First-principles data

MnCoZn<sub>2</sub> (I4/mmm) was studied in GGA-PBEsol, where its lowest q = 0 optical phonon frequency ν<sub>opt</sub> (minus sign if imaginary) equals 180.5 cm-1.
Fe<sub>2</sub>Pb (P-3m1) was studied in PET-OMat-S (machine-learned potential), where its lowest q = 0 optical phonon frequency ν<sub>opt</sub> (minus sign if imaginary) equals 52.79 cm-1.
Within PET-OMat-S (machine-learned potential), Ti<sub>2</sub>Al<sub>3</sub> (I4/mmm) is found to have a lowest q = 0 optical phonon frequency ν<sub>opt</sub> (minus sign if imaginary) of 146.5 cm-1.
Within LDA, PbZnTe<sub>2</sub> (R3m) (+2% (0001) biaxial strain, out-of-plane dimension fixed) is found to have a lowest q = 0 optical phonon frequency ν<sub>opt</sub> (minus sign if imaginary) of 24.18 cm-1.